formula	symmetry	system	functional	result
Sc2SiAs	Cmcm, #63	spin-paired calculation	r2SCAN	density 4.12 g/cm3; cohesion energy 5.09 eV atom⁻¹; Fermi-level density of states 0.302 per eV per atom
Ra6Bi2O11	C2/c, #15	-	r2SCAN	density 8.59 g/cm3; ΔE vs. competing phases -51 meV atom⁻¹; cohesion energy 4.53 eV atom⁻¹